Calculated properties

Q: What does rev-vdW-DF2 give for SiH3F adsorbed on Si/Ti-terminated Ti5Si3(0001) (remark: the program warned about an electronic state)?
A: The d(Si_ads–Ti_surf), shortest is 2.58 angstrom, the d(H_ads–Ti_surf), shortest is 1.86 angstrom, the internal F-Si bond length of the adsorbate is 1.62 angstrom and the internal Si-H bond length of the adsorbate is 1.64 angstrom.

Task: estimate the rev-vdW-DF2 result for SiH$_{2}$F$_{2}$(ads) on Si-terminated TiSi$_{2}$(111), C54 phase (remark: some starts fell apart, so it may be short-lived).
Answer: d(Si_ads–Ti_surf), shortest 2.69 angstrom, d$_{min}$(Si_ads-Si_surf) 2.82 angstrom, d(H_ads–Si_surf), shortest 1.82 angstrom, d(H_ads–Ti_surf), shortest 1.83 angstrom, max. F-Si bond length (adsorbate) 1.63 angstrom and max. Si-H bond length (adsorbate) 1.88 angstrom